Computed values

With PBEsol on HSE06 geometries, we obtain for Pd on Mg's site in MgO in Fm-3m (charge +1, spin 1/2, about D4h symmetry, nucleus: Mg with 6 O at 2.05 to 2.11 Å, 4.26 Å from the atom with the most spin, mean of 2 alike) a C<sub>Q</sub>(²⁵Mg) of -2.18 MHz and a Voronoi atomic spin population ρ of 0.011 electrons.